formula & space group & theory & volume [Å³/atom] \\
\hline
ZrTiNi₄ & Cmmm, orthorhombic & MACE-MPA-0 (machine-learned potential) & 13.6 \\
Mg₂NiAl & P6₃/mmc, hexagonal & MACE-MPA-0 (machine-learned potential) & 16.8 \\